Formula; Space group; System; Method; Remark; Defect formation energy [eV]
In₂Ga₄N₃As₃; P3m1; point defect V_Ga (q = 0) (site 4 of 4), 36-atom supercell, elemental reference states; WC; doubtful: it includes the strain energy of another functional's geometry; 2.26
ordered Ba₀.₅Sr₀.₅NbO₃; P4/mmm; point defect V_O (q = 0) (site 2 of 3), 30-atom supercell, elemental reference states; r²SCAN; doubtful: it includes the strain energy of another functional's geometry; 6.11